Simulation summary

W2Co2NiRh [#5] was studied in r²SCAN, where its shortest Co–neighbor distance in the first coordination shell equals 2.562 Å and its first-shell Co bond distance (max.) equals 2.721 Å.
Within GGA-PBEsol, FeCoPtNi [#10] is found to have a shortest Co–neighbor distance in the first coordination shell of 2.539 Å and a first-shell Co bond distance (max.) of 2.634 Å.
CaCoF5 [#12] was studied in r²SCAN, where its shortest Co–neighbor distance in the first coordination shell equals 1.829 Å and its first-shell Co bond distance (max.) equals 1.951 Å.
Within GGA-PBEsol, Co3Ag4Cu [P2/m] is found to have a shortest Co–neighbor distance in the first coordination shell of 2.467 Å and a first-shell Co bond distance (max.) of 2.801 Å.
Zr2CoGe2 [#12] was studied in r²SCAN, where its shortest Co–neighbor distance in the first coordination shell equals 2.297 Å and its first-shell Co bond distance (max.) equals 2.450 Å.
Co2Cu3NiAl6 [Pm] was studied in r²SCAN, where its shortest Co–neighbor distance in the first coordination shell equals 2.435 Å and its first-shell Co bond distance (max.) equals 2.493 Å.